DFT results

## 3C-SiC (F-43m), B_Si defect, 3C polytype, charge 0, spin 1/2, about C3v symmetry, nucleus: C with 1 B at 1.65 Å and 3 Si at 1.91 Å, 3.12 Å from the atom with the most spin, mean of 3 alike
r2SCAN on HSE06 geometries results
remark: in a test radical the isotropic part was over 25% off the all-electron value
isotropic ¹³C hyperfine coupling a: 11.3 MHz
axial ¹³C hyperfine coupling b (A∥ = a + 2b): 4.03 MHz

## C (Fd-3m), Cu on C's site, charge -1, spin 1, about C2v symmetry, nucleus: C with 3 C at 1.47 to 1.50 Å and 1 Cu at 1.77 Å, 1.77 Å from the atom with the most spin, mean of 2 alike
DFT-HSE06 results
isotropic ¹³C hyperfine coupling a: 7.71 MHz
axial ¹³C hyperfine coupling b (A∥ = a + 2b): 8.07 MHz
net spin on the atom (in its Voronoi cell): 0.127 electrons
net s spin on the atom (in its PAW sphere): 0.005 electrons
net p spin on the atom (in its PAW sphere): 0.081 electrons